First-principles data

- a parallel bilayer of InSe in AbbA AbbA stacking, sites lettered from the bottom, anions in capitals: r2SCAN+rVV10 (remark: not checked against measurements) energy referenced to the AbbA BccB configuration 85.71 meV per unit cell, interlayer spacing d (between the facing atomic planes) 3.884 angstrom
- bilayer of GaSe-type In2SSe (S-In-In-Se from the bottom) on InSe in AbbA AbbA stacking, anion positions in capital letters, lowest plane first, strained to remove the lattice mismatch: LDA (remark: not checked against measurements) energy referenced to the AbbA BccB configuration 82.85 meV per unit cell, interlayer spacing d (between the facing atomic planes) 3.673 angstrom, electrostatic potential difference (vacuum above minus vacuum below) 214.4 mV